Calculated properties

## InGaZnO$_4$ (amorphous), Ga atom (bonded to 4 O; 3.35 Å from the defect) at interstitial H (charge -1; as H on metal; nearest metals Zn at 1.6 Å, Zn at 1.8 Å, Ga at 2.6 Å, Zn at 2.7 Å and In at 3.2 Å)
HSE06 on r²SCAN geometries results
remark: such values missed their lab check; a learned potential made the glass; usually not the lowest form at this charge
⁷¹Ga quadrupolar coupling constant C_Q: -6.7 MHz

## Ga$_2$O$_3$ (amorphous), Ga atom (bonded to 4 O; 3.79 Å from the defect) at an O vacancy holding two H (charge 0; as two H on metals; the missing O was bonded to 3 Ga; nearest metals Ga at 1.8 Å, Ga at 1.8 Å, Ga at 2.5 Å, Ga at 3.1 Å and Ga at 3.5 Å)
HSE06 on r²SCAN geometries results
remark: such values missed their lab check; a learned potential made the glass; the sign means little, as η is near 1
⁷¹Ga quadrupolar coupling constant C_Q: -12.8 MHz

## amorphous mixed oxide of indium, gallium and zinc in the atomic proportions 1:2:1, Ga atom (bonded to 4 O; 3.08 Å from the defect) at interstitial H (charge -1; as a hydroxyl; nearest metals Zn at 2.3 Å, Ga at 2.4 Å, Zn at 2.9 Å, In at 2.9 Å and Ga at 3.0 Å)
r²SCAN results
remark: such values missed their lab check; a learned potential made the glass; metals trap two of the electrons, and in HSE06 such forms are almost never as stable as charge +1; includes a lasting rearrangement of the glass
⁷¹Ga quadrupolar coupling constant C_Q: -17.6 MHz
electric field gradient asymmetry parameter: 0.43

## amorphous mixed oxide of indium, gallium and zinc in the atomic proportions 2:2:1, Ga atom (bonded to 4 O at 1.78 to 1.90 Å), melt-quench model no. 4, without defects
r²SCAN with semicore states results
remark: such values missed their lab check; a learned potential made the glass
⁷¹Ga quadrupolar coupling constant C_Q: -27.5 MHz